Calculated properties

Rb3HgNi2F9 [P-3m1] was studied in r²SCAN+U, where its atomic volume equals 15.0 Å^3/atom.
VCo₄Ga₅ [No. 123] was studied in DFT-r2SCAN, where its atomic volume equals 12.2 Å^3/atom.
Within r²SCAN+rVV10, Rb₄Bi₃UTe₈ [No. 166] is found to have an atomic volume of 38.5 Å^3/atom.
Tm₂(C₂O₄)₃·6H₂O [No. 2] was studied in r²SCAN+rVV10, where its electron effective mass parallel to the layers equals 11 m_e, its DOS effective mass m_d* of the conduction band equals 5.3 m_e, its N_C (300 K) equals 3.1e+20 cm^-3, its energy separation between the two lowest conduction bands equals 0.21 eV, its effective hole mass equals 12 m_e and its effective hole mass in the layer plane equals 27 m_e.
CaTe2O5 [Pbcn] was studied in DFT-r2SCAN, where its mean atoms-in-molecules (AIM) charge on Ca equals 1.64 e, its mean atoms-in-molecules (AIM) charge on Te equals 2.36 e and its mean atoms-in-molecules (AIM) charge on O equals -1.27 e.
La₃IrGa₃Si₂ [No. 189] was studied in DFT-r2SCAN, where its 4s-projected electron count per Ga site in the occupied bands equals 1.1, its occupied Ga 4s band center relative to the Fermi level equals -6.63 eV, its 4p-projected electron count per Ga site in the occupied bands equals 2.0, its occupied Ga 4p band center relative to the Fermi level equals -3.26 eV, its 3p-projected electron count per Si site in the occupied bands equals 2.8 and its occupied Si 3p band center relative to the Fermi level equals -2.24 eV.
Within r²SCAN+U, Ruddlesden-Popper Sr₃Co₂O₇ is found to have an elastic stiffness constant C11 of 225 GPa, an elastic stiffness constant C12 of 64.6 GPa, an elastic stiffness constant C13 of 90.3 GPa, an elastic stiffness constant C33 of 246 GPa, an elastic stiffness constant C44 of 67.1 GPa and an elastic stiffness constant C66 of 81.2 GPa.
Within r²SCAN+rVV10 shifted to the HSE06 gap, C₇H₁₂ClO₆P [No. 2] is found to have a refractive index for 589 nm light polarised at an angle of 28° to the a-axis of 1.62, a principal refractive index at 589 nm (axis inclined 28° to c) of 1.71 and a refractive index at 589 nm in a direction 3° from the b axis of 1.78.